Computed values

Calculations on triclinic LiLaAg15Ga8Al7Se32 in P1, No. 1 with HSEsol yield a ΔHf of -0.7 eV atom⁻¹. Calculations on tetragonal InGaAs2 in P-42c, No. 112 with r2SCAN meta-GGA yield a ΔHf of -0.4 eV atom⁻¹. With r2SCAN+rVV10, we obtain for orthorhombic Li2In5As3Te4 in Cmc21, No. 36 a ΔHf of -0.6 eV atom⁻¹. With r2SCAN+rVV10, we obtain for NaPa3O8 in R-3m a ΔHf of -3.7 eV atom⁻¹.